rhombohedral Bi2Te3 (R-3m), Na on Bi's site; DD-RSH-CAM (remark: a further charge may be stable; this method missed its lab check); q_max (stable charge states) 0.00 e; lowest thermodynamically stable charge state -2 e
InAl3As4 (P-43m, no. 215), cobalt at the aluminum position, an ordered alloy; r2SCAN with HSE06 band edges (remark: this method missed its lab check); q_max (stable charge states) 1 e